Computed values

Calculations on the Sr₂AgHgCdV₃O₁₂(011) surface [Ibca] with DFT-r2SCAN (remark: may be polar) yield a surface energy per unit area of 0.84 J m-2.
Calculations on the TiAl₅(112̄) surface [P2/m] with DFT-r2SCAN yield a surface energy per unit area of 1.12 J m-2.
Calculations on the (11-20) surface of GdFeNi4 [P6/mmm] with DFT-r2SCAN yield a surface energy per unit area of 1.96 J m-2.
With DFT-r2SCAN, we obtain for the Sr₃In₄Ga₂As₆(310) surface [C2/c] a surface energy per unit area of 0.65 J m-2.
With DFT-PBEsol, we obtain for the (111) surface of BaPt5Si [P4/mmm] (remark: perhaps lowered by a distortion) a surface energy per unit area of 0.86 J m-2.
With r2SCAN+rVV10, we obtain for the (101) surface of K3AgAl4O8 [P21] (remark: may be polar) a surface energy per unit area of 1.36 J m-2.
With DFT-r2SCAN, we obtain for the LiSrAlSb₂(011̄2) surface [P3m1] (remark: may be polar) a surface energy per unit area of 0.51 J m-2.
With r2SCAN+rVV10, we obtain for the SOF₂(201) surface [Pca2₁] a surface energy per unit area of 0.20 J m-2.
With r2SCAN+rVV10, we obtain for the PdGeSe(021) surface [Pca2₁] (remark: perhaps lowered by a distortion) a surface energy per unit area of 1.03 J m-2.
Calculations on the KAlSb₄(101) surface [Pnma] with r2SCAN+rVV10 (remark: perhaps lowered by a distortion) yield a surface energy per unit area of 0.56 J m-2.
With DFT-r2SCAN, we obtain for the (331) surface of TaNiAl [F-43m] (no spin) (remark: may be polar) a surface energy per unit area of 2.64 J m-2.
Calculations on the Au₂In₃(202̄1) surface [P6₃/mmc] with DFT-r2SCAN yield a surface energy per unit area of 0.74 J m-2.
Calculations on the (116) surface of Sc2HfAu6 [I4/mmm] with DFT-PBEsol yield a surface energy per unit area of 1.64 J m-2.
With DFT-r2SCAN, we obtain for the InN(0001) surface [R3m] a surface energy per unit area of 2.12 J m-2.
With r2SCAN+rVV10, we obtain for the (210) surface of TlNbI3Br2Cl [P1] a surface energy per unit area of 0.18 J m-2.
Calculations on the C54 TiSi₂(311) surface [Fddd] with DFT-r2SCAN yield a surface energy per unit area of 1.82 J m-2.